compound; space group; system; functional; electronic DOS in a window of about ±0.2 eV centered on the Fermi energy [states/eV per atom]
HfZrNbS6; P3m1; +3.6% shear strain between [1-100] and [11-20]; DFT (LDA); 0.292